DFT results

amorphous InGaZnO4 of low density (4.75 g/cm³), O atom (bonded to 1 In, 1 Ga and 1 Zn; 3.34 Å from the defect) at interstitial H (charge -1; as a hydroxyl; nearest metals In at 2.7 Å, In at 2.8 Å, In at 2.8 Å, Ga at 2.8 Å and Ga at 2.9 Å); DFT (r2SCAN) (remark: not checked against measurements; a learned potential made the glass; it may ionize in a larger cell; metals trap two of the electrons, and in HSE06 such forms are almost never as stable as charge +1; includes a lasting rearrangement of the glass; without the cell's charged background, about 0.2 eV higher per unit of positive charge; with the core hole its sign may differ); O 1s binding energy shift in the initial-state approximation, relative to the O mean in the pristine film: -0.47 eV; initial-state chemical shift of the O 1s XPS binding energy from the same atom's defect-free value: -0.54 eV
a-InGaZnO (In:Ga:Zn = 2:1:1), O atom (bonded to 2 In, 1 Ga and 1 Zn; 3.95 Å from the defect) at interstitial H (charge -1; as a hydroxyl; nearest metals Zn at 2.4 Å, Ga at 2.9 Å, In at 2.9 Å, In at 2.9 Å and In at 3.0 Å); DFT (r2SCAN) (remark: not checked against measurements; a learned potential made the glass; it may ionize in a larger cell; metals trap two of the electrons, and in HSE06 such forms are almost never as stable as charge +1; without the cell's charged background, about 0.2 eV higher per unit of positive charge; with the core hole its sign may differ); O 1s binding energy shift in the initial-state approximation, relative to the O mean in the pristine film: -0.11 eV; initial-state chemical shift of the O 1s XPS binding energy from the same atom's defect-free value: -0.07 eV
monoclinic-phase HfO₂(001) capacitor with TaN(001) electrodes, model's only O atom bonded to two Hf and two Ta in the monoclinic HfO2(001) in a stack; PBEsol on r2SCAN geometries (remark: atoms' shifts narrowly missed their lab check; one small model of the interface; the stack has a lower, rebuilt form; the shift's zero is unsure by a few tenths of an eV); initial-state O 1s binding-energy shift (relative to the mean line 3 to 5.5 Å from the metal in the monoclinic HfO2(001)): 0.20 eV
a-InGaZnO (In:Ga:Zn = 1:1:2), O atom (bonded to 1 In, 1 Ga and 2 Zn; 3.35 Å from the defect) at an O vacancy (charge 0; the missing O was bonded to 1 Ga and 3 Zn; nearest metals Ga at 1.4 Å, Zn at 1.7 Å, Zn at 2.0 Å, Zn at 2.2 Å and In at 2.9 Å); DFT (r2SCAN) (remark: not checked against measurements; a learned potential made the glass; with the core hole its sign may differ); O 1s binding energy shift in the initial-state approximation, relative to the O mean in the pristine film: 0.51 eV; initial-state chemical shift of the O 1s XPS binding energy from the same atom's defect-free value: 0.06 eV
amorphous In-Ga-Zn oxide (In:Ga:Zn = 1:1:4), O atom (bonded to 3 Zn; 3.20 Å from the defect) at an O vacancy holding one H (charge +1; as H on metal; the missing O was bonded to 1 In and 3 Zn; nearest metals Zn at 1.7 Å, Zn at 1.9 Å, In at 2.2 Å, Zn at 2.5 Å and Ga at 3.6 Å); DFT (r2SCAN) (remark: not checked against measurements; a learned potential made the glass; without the cell's charged background, about 0.2 eV higher per unit of positive charge; with the core hole its sign may differ); O 1s binding energy shift in the initial-state approximation, relative to the O mean in the pristine film: -0.28 eV; initial-state chemical shift of the O 1s XPS binding energy from the same atom's defect-free value: 0.05 eV
a-InGaZnO (In:Ga:Zn = 1:2:1), O atom (bonded to 2 Ga and 1 Zn; to 1 In, 2 Ga and 1 Zn without the defect; 1.89 Å from the defect) at an O vacancy (charge +2; the missing O was bonded to 2 Ga and 1 Zn; nearest metals Zn at 2.2 Å, Ga at 2.3 Å, Ga at 2.3 Å, Ga at 3.0 Å and Ga at 3.2 Å); DFT (r2SCAN) (remark: not checked against measurements; a learned potential made the glass; without the cell's charged background, about 0.2 eV higher per unit of positive charge; with the core hole its sign may differ); O 1s binding energy shift in the initial-state approximation, relative to the O mean in the pristine film: 1.02 eV; initial-state chemical shift of the O 1s XPS binding energy from the same atom's defect-free value: 0.87 eV
amorphous In-Zn oxide (In:Zn = 5:1), O atom (bonded to 3 In and 1 Zn; 3.09 Å from the defect) at an O vacancy holding two H (charge +2; as one H on metal and a hydroxyl; the missing O was bonded to 4 In and 1 Zn; nearest metals Zn at 2.0 Å, In at 2.3 Å, In at 2.6 Å, In at 2.7 Å and In at 2.8 Å); DFT (r2SCAN) (remark: not checked against measurements; a learned potential made the glass; without the cell's charged background, about 0.2 eV higher per unit of positive charge; with the core hole its sign may differ); O 1s binding energy shift in the initial-state approximation, relative to the O mean in the pristine film: 0.14 eV; initial-state chemical shift of the O 1s XPS binding energy from the same atom's defect-free value: 0.20 eV
a-InGaZnO (In:Ga:Zn = 2:1:2), O atom (bonded to 3 In and 1 Ga; 3.45 Å from the defect) at interstitial H (charge -1; as a hydroxyl; nearest metals In at 2.6 Å, In at 2.6 Å, Zn at 2.7 Å, Zn at 2.8 Å and Zn at 3.0 Å); DFT (r2SCAN) (remark: not checked against measurements; a learned potential made the glass; it may ionize in a larger cell; metals trap two of the electrons, and in HSE06 such forms are almost never as stable as charge +1; includes a lasting rearrangement of the glass; without the cell's charged background, about 0.2 eV higher per unit of positive charge; with the core hole its sign may differ); O 1s binding energy shift in the initial-state approximation, relative to the O mean in the pristine film: 0.16 eV; initial-state chemical shift of the O 1s XPS binding energy from the same atom's defect-free value: 0.18 eV